{"formula": "KZnP", "sg": "#187", "case": "lattice fixed to that of RbZnP", "xc": "PBEsol", "second-order elastic constant C33 [GPa]": 42.86, "second-order elastic constant C44 [GPa]": 9.76, "Poisson's ratio (Voigt–Reuss–Hill average)": 0.217, "longitudinal acoustic velocity (polycrystalline average) [km/s]": 4.555, "polycrystalline shear wave velocity [km/s]": 2.737, "Debye temperature Θ_D from the average sound velocity [K]": 306.3}
{"formula": "ordered TaPdGe₀.₅Si₀.₅", "sg": "#26", "xc": "MACE-MPA-0 (machine-learned potential)", "remark": "without LO-TO splitting", "highest optical phonon frequency at Γ [1/cm]": 375}